Simulation summary

r2SCAN predicts that Ni at the (11-23)[1-100] symmetric tilt grain boundary in hcp Ru (substituting for Ru 1.2 Å from the boundary plane, one solute atom per 0.83 nm²) (remark: this method missed its lab check) has a solute segregation energy, referenced to a substitutional site in bulk Ru (negative values favour segregation) of -0.38 eV.